Computed values

* amorphous HfO2 film surface with an areal OH density of 6.7/nm², reaction O-H* + Hf(MeCp)2Me2 → O-Hf(MeCp)2Me* + CH4 (Hf(MeCp)2Me2 = dimethylbis(methylcyclopentadienyl)hafnium) at a full inhibitor layer of acetylacetone (enol) (bound by Hacac + OH* → C5H7O2* + H2O; 3.3 per nm²), less one molecule per cell,, slab cell with a surface area of 1.19 nm²: rev-vdW-DF2//r²SCAN+rVV10 (remark: not checked against measurements; a surface atom is drawn up, over an unknown barrier; one patch of a glass that a learned potential made) adsorbed-product state energy with respect to the isolated reactants -0.98 eV, E(separated products) − E(separated reactants) -0.92 eV